Crystal	Symmetry	Functional	Result
Ni$_6$Ca$_2$P$_5$	I4/mmm	r²SCAN	intraband plasma frequency Ω$_p$ 4.1 eV; root-mean-square Fermi velocity 0.40 ×10⁶ m/s; N(E$_F$) for both spins 0.54 per eV per atom; electron–phonon coupling constant λ 0.35; electron–phonon transport coupling constant λ$_{tr}$ 0.40; phonon energy ħω where cumulative λ$_{tr}$(ω) reaches λ$_{tr}$/2 18 meV
Hg$_3$Y	P6$_3$/mmc	PBEsol with spin–orbit coupling	plasma frequency along the a axis 4.9 eV; Drude plasma energy ħω_p in the c direction 4.7 eV
ordered W$_{0.5}$Mo$_{0.5}$	Cmmm	r²SCAN	plasma frequency along the a axis 7.9 eV; plasma frequency along the b axis 8.0 eV; Drude plasma energy ħω_p in the c direction 7.9 eV
Cu$_2$PSe$_4$	I-42m	r²SCAN	intraband plasma frequency Ω$_p$ 2.4 eV; root-mean-square Fermi velocity 0.21 ×10⁶ m/s; ħω_ln 12 meV; Allen–Dynes root-mean-square phonon frequency ω$_2$ 20 meV; product λ⟨ω²⟩ of electron-phonon coupling strength and mean-square phonon energy 210 meV²; λ-weighted median phonon energy 10 meV
ScGe	I4$_1$/amd	r²SCAN	intraband plasma frequency Ω$_p$ 3.0 eV; root-mean-square Fermi velocity 0.29 ×10⁶ m/s; N(E$_F$) for both spins 0.76 per eV per atom; electron–phonon coupling constant λ 0.42; electron–phonon transport coupling constant λ$_{tr}$ 0.46; phonon energy ħω where cumulative λ$_{tr}$(ω) reaches λ$_{tr}$/2 21 meV
Os	P63/mmc	PBEsol with spin–orbit coupling	plasma frequency along the a axis 7.6 eV; Drude plasma energy ħω_p in the c direction 9.0 eV
OsLaGe$_3$	I4mm	PBEsol with spin–orbit coupling	plasma frequency along the a axis 3.1 eV; Drude plasma energy ħω_p in the c direction 4.4 eV
CdPt$_2$Ca$_2$	Immm	PBEsol with spin–orbit coupling	plasma frequency along the a axis 5.4 eV; plasma frequency along the b axis 4.4 eV; Drude plasma energy ħω_p in the c direction 4.0 eV
Hf$_5$Si$_3$	P6$_3$/mcm	r²SCAN	intraband plasma frequency Ω$_p$ 3.0 eV; root-mean-square Fermi velocity 0.43 ×10⁶ m/s; N(E$_F$) for both spins 0.35 per eV per atom; electron–phonon coupling constant λ 0.28; electron–phonon transport coupling constant λ$_{tr}$ 0.30; phonon energy ħω where cumulative λ$_{tr}$(ω) reaches λ$_{tr}$/2 14 meV
orthorhombic Fe$_3$B	Pnma	GGA-PBEsol	ω$_p$ for majority-spin electrons 1.6 eV; N(E$_F$) for majority spin 0.52 per eV per atom; e–ph coupling parameter λ$_{maj}$ of majority-spin electrons 0.35; λ$_{tr}$ (majority spin) 0.36; Drude plasma energy ħω_p in the minority-spin channel 1.4 eV; electron-phonon coupling strength in the minority spin channel 0.79
Pt$_4$Si	P4/nmm	PBEsol with spin–orbit coupling	intraband plasma frequency Ω$_p$ 4.7 eV; root-mean-square Fermi velocity 0.56 ×10⁶ m/s; N(E$_F$) for both spins 0.41 per eV per atom; electron–phonon coupling constant λ 0.22; electron–phonon transport coupling constant λ$_{tr}$ 0.23; phonon energy ħω where cumulative λ$_{tr}$(ω) reaches λ$_{tr}$/2 12 meV
C11b CuHf$_2$	-	r²SCAN	intraband plasma frequency Ω$_p$ 3.5 eV; root-mean-square Fermi velocity 0.43 ×10⁶ m/s; N(E$_F$) for both spins 0.49 per eV per atom; electron–phonon coupling constant λ 0.32; electron–phonon transport coupling constant λ$_{tr}$ 0.35; phonon energy ħω where cumulative λ$_{tr}$(ω) reaches λ$_{tr}$/2 12 meV